First-principles data

| formula | symmetry | method | compression modulus [GPa] |
|---|---|---|---|
| Ir1 Pd2 Sc4 Zn1 | R-3m, No. 166 | r2SCAN | 119 |